DFT results

We ran r2SCAN+rVV10 on cubic intermetallic LiRuRhSn in F-43m, cubic and found that its magnetic moment is 0.00 Bohr magnetons per atom. When rhombohedral lithium indium sulfide LiInS2 in R-3m, rhombohedral is calculated with r2SCAN+rVV10, the magnetic moment is 0.00 Bohr magnetons per atom.